r2SCAN predicts that a defect pair of nitrogen on the oxygen site and copper at an interstitial site (N<sub>O</sub>–Cu<sub>i</sub>) in m-hafnium oxide (q = 0, 4-fold coordinated O site, host O–Hf bond lengths 2.14–2.25 Å) (remark: such values missed their lab check) has an initial-state O 1s binding-energy shift from the perfect crystal (one atom 3.3 Å from the defect's centre) of -0.08 eV, an initial-state O 1s binding-energy shift from the perfect crystal (one atom 3.4 Å from the defect's centre) of 0.04 eV, an initial-state O 1s binding-energy shift from the perfect crystal (one atom 3.5 Å from the defect's centre) of 0.06 eV and an initial-state O 1s binding-energy shift from the perfect crystal (one atom 5.3 Å from the defect's centre) of 0.15 eV.